- wurtzite ZnS (P63mc): HSE06 calculated minimum direct band gap 3.35 eV, ρ_calc 4.05 g/cm^3, energy relative to competing phases -121 meV per atom; vs observed: band gap = 3.91 eV (2H, 2 K, gap at Gamma), density = 4.09 g/cm³ (wurtzite 2H, X-ray density)